We ran r2SCAN+rVV10 on hexagonal MoTe₂(0001) deposited on SnSe(100) (Pnma) and found that its work of separation is 0.395 J/m², its shortest distance across is 3.65 Å and its interface dipole is 0.00466 eV.
We ran r2SCAN+rVV10 on WC-type MoP(10-10) deposited on cubic KCl(100) (remark: this method failed a lab check: work of separation) and found that its work of separation is 0.327 J/m².
We ran r2SCAN+rVV10 on fluorite CaF₂(111) deposited on cubic Ge(111) and found that its work of separation is 0.366 J/m², its shortest distance across is 3.33 Å and its interface dipole is -0.217 eV.
When P63/mmc WS2(0001) on F-43m GaAs(110) is calculated with r2SCAN+rVV10, the work of separation is 0.253 J/m², the shortest distance across is 3.43 Å and the interface dipole is 0.0599 eV.
We ran r2SCAN+rVV10 on P63/mmc Ru(10-10) on P4/mmm TaRu(111) and found that its work of separation is 5.22 J/m², its shortest distance across is 2.45 Å and its contact potential is 0.314 eV.
We ran r2SCAN+rVV10 on the Zr(0001)/CaF₂(111) interface (remark: this method failed a lab check: a work of adhesion's change between two substrates) and found that its work of separation is 0.790 J/m², its work of adhesion (at most twice the metal's surface energy) is 0.789 J/m² and its contact angle is 127 degrees.
When hexagonal BeO(10-10) deposited on orthorhombic AlInN₂(110) [wurtzite (10-10)] is calculated with r2SCAN+rVV10, the work of separation is 1.01 J/m², the shortest distance across is 1.74 Å and the interface dipole is -0.315 eV.
When InSe(0001) (P6₃/mmc) deposited on trigonal La₂O₃(0001), lattice match 3 is calculated with r2SCAN+rVV10, the work of separation is 0.297 J/m², the shortest distance across is 3.14 Å and the interface dipole is 0.0360 eV.
We ran r2SCAN+rVV10 on rhombohedral Bi₂Te₃(0001) deposited on α-Zn₂SiO₄(21-31) and found that its work of separation is 0.417 J/m², its shortest distance across is 2.68 Å and its interface dipole is -0.980 eV.
We ran r2SCAN+rVV10 on bcc W(110) deposited on cubic ScPt₃(110) and found that its work of separation is 5.26 J/m², its shortest distance across is 2.55 Å and its contact potential is -0.0253 eV.
We ran r2SCAN+rVV10 on Fm-3m NiSi2(111) on F-43m ZnS(111)A, fit 2 (remark: this method failed a lab check: work of separation) and found that its work of separation is 1.13 J/m².
We ran r2SCAN+rVV10 on cubic NaCl(100) deposited on rhombohedral RbNdS₂(10-14) and found that its work of separation is 0.322 J/m², its shortest distance across is 2.91 Å and its interface dipole is 0.106 eV.